Simulation summary

1. Sr₃Ag₃Ga [C2/m]: r2SCAN average Bader charge of Sr 1.30 e, average Bader charge of Ag -1.14 e, average Bader charge of Ga -0.48 e
2. BiSc₂MoO₈ [Cmmm]: r2SCAN absolute value of the nuclear quadrupole coupling constant of scandium 15.4 MHz, highest NQR transition frequency for Sc 3.29 MHz, V_zz(Mo) 3.21 ×10²¹ V/m², η of the EFG at Mo 0.29, absolute value of the nuclear quadrupole coupling constant of molybdenum 1.71 MHz, highest NQR transition frequency for Mo 0.503 MHz
3. Hf₄NiN₂ [Cmcm]: r2SCAN V_zz(Ni) 4.37 ×10²¹ V/m², η of the EFG at Ni 0.73, absolute value of the nuclear quadrupole coupling constant of nickel 17.1 MHz, highest NQR transition frequency for Ni 9.29 MHz, V_zz(N) 0.32 ×10²¹ V/m², η of the EFG at N 0.99
4. Zr₂MnIr₂CuAl₂ [P4̄m2]: r2SCAN slope of ln(magnetic moment) vs. ln(volume) 0.85, bulk modulus 166 GPa